| Formula | Space group | Functional | Enthalpy of formation [eV/atom] |
|---|---|---|---|
| thorium titanium oxide ThTiO4 | I41/amd | r²SCAN | -3.73 |
| CrMnFe2 | F-43m | r²SCAN | 0.08 |
| potassium ytterbium sulfide KYbS2 | R-3m | r²SCAN | -1.94 |
| thallium terbium erbium sulfide Tl4Tb3ErS8 | R-3m | r²SCAN+rVV10 | -1.74 |